Computed values

- OV⁰ in 3C-SiC with back C at (+1.4, +1.4, −0.6)% strain: ΔSCF r2SCAN zero-phonon line 0.9450 eV
- NV defect in the −1 charge state in zinc-blende SiC with a cap of three germanium atoms at a strain of (−2%, −2%, +1.5%): VASP (PBE, k-mesh) zero-phonon line 1.036 eV, radiative lifetime 85.2 ns, Stark dipole along z 1.28 D
- hBN with C on B(1,2) N(0,1) and O on N(0,2) and Be on B(1,1) at (−0.5, 0)% strain: ΔSCF with r2SCAN (spin-purified singlet) zero-phonon line 3.296 eV